Simulation summary

| Formula | Case | Method | Remark | lg of the uptake rate on W₂N(001) relative to that on HfO₂, at 250 °C | lg of the uptake rate on W₂N(001) relative to that on HfO₂, at 400 °C | lg of the uptake rate on W₂N(001) relative to that on HfO₂, at 550 °C |
|---|---|---|---|---|---|---|
| bare tetragonal W2N(001), of the β-Mo2N type versus amorphous HfO2 with 6.7 OH per nm² | initial uptake of MoO2Cl2 with no inhibitor, p_precursor = 10 Pa | transition-state theory on r2SCAN+rVV10 (no better than guessing on published processes) | this method missed its lab check on sticking probabilities; first steps on ideal surfaces, not a film's selectivity; one patch of a glass that a learned potential made; the slab has a lower form; this approach missed its lab check on selectivity; uptake on W2N(001) may be too high | 0.0 | 0.0 | 0.0 |